Calculated properties

[PBE] Li2VNbO6 (R-3), in the unit cell of Li2TaNbO6: mean electron mass = 0.55 electron masses
[LDA] SnSi3O8 (P3m1): mean electron mass = 0.78 electron masses
[PBEsol] KLiNb2O6 (R32), at 8 GPa: mean electron mass = 0.50 electron masses
[PBEsol] TlScZr2O6 (Amm2) (remark: doubtful): mean electron mass = 1.05 electron masses
[PBE+U] Ba3Ti2SnO9 (Cmmm), +1.12% shear strain between [010] and [100] (remark: doubtful): mean electron mass = 1.46 electron masses
[GLLB-SC] T2-MgAl2C2 (P-3m1), -0.8% isotropic strain within the (11-20) plane: mean electron mass = 0.39 electron masses
[LDA] Mo2S3Se (P3m1), biaxially strained by +3% in the (0001) plane, cell otherwise fixed (remark: doubtful: the gap is so narrow that the bands may be inverted): mean electron mass = 0.58 electron masses
[PBE] SnCdO2 (P4mm): mean electron mass = 0.37 electron masses
[PBE] BaPbTi2O6 (Pm), -1% isotropic strain within the (001) plane: mean electron mass = 0.74 electron masses
[PBE] Li8SrCaB4O12 (P2/m): mean electron mass = 0.61 electron masses
[GFN1-xTB (tight binding)] moissanite-6H (SiC), -2.4% isotropic strain within the (11-20) plane: mean electron mass = 0.58 electron masses [experiment: unstrained SiC (6H, P63mc): electron mass = 0.61 m_e]
[GLLB-SC] Sn4S5Se3 (P3m1), +2% biaxial strain in the (0001) plane: mean electron mass = 0.37 electron masses
[PBEsol] In3Al4P3As4 (R3m), +0.8% isotropic strain within the (0001) plane: mean electron mass = 0.08 electron masses
[SCAN] BaFe2HfO6 (R3) (remark: doubtful): mean electron mass = 6.42 electron masses
[PBEsol] YTaO4 (I-4m2) (remark: doubtful): mean electron mass = 0.48 electron masses
[r2SCAN] wittichenite (Cu3BiS3) (remark: doubtful): mean electron mass = 0.67 electron masses
[PBEsol] K4CdP2 (R-3m): mean electron mass = 0.26 electron masses
[PBEsol] Pd3Nb2Se8 (Pbam), -3.6% axial strain in the [100] direction: mean electron mass = 0.50 electron masses
[r2SCAN] InScO3 (P3m1), -1.2% isotropic strain within the (11-20) plane: mean electron mass = 0.38 electron masses
[LDA] Ge2BiInS5 (P3m1): mean electron mass = 0.27 electron masses
[PW91] Sn2ZrTiO6 (R3m): mean electron mass = 1.43 electron masses
[PBE] BaCaZr2O6 (P4/mmm), in the unit cell of SrCaZr2O6: mean electron mass = 0.49 electron masses
[vdW-DF-C09] BaSrZrTiO6 (Pmm2), -1.5% axial strain in the [001] direction: mean electron mass = 0.58 electron masses
[rSCAN] BeAl2P2S (P-6m2), on the lattice of BeSc2P2S: mean electron mass = 0.45 electron masses